Computed values

Task: estimate the optB88-vdW on rev-vdW-DF2 geometries result for an ordered monolayer of the phosphonic acid C18H39O3P (R-PO(OH)2 → RPO3* + H2, R = octadecyl) on bare Co(0001) (remark: not checked against measurements; a small difference, which magnifies errors).
Answer: reaction energy per added molecule (on going from 3.17 to 3.81 per nm², negative if favourable) -1.4 eV and reaction energy per added molecule (on going from 3.81 to 4.76 per nm², negative if favourable) -6.1 eV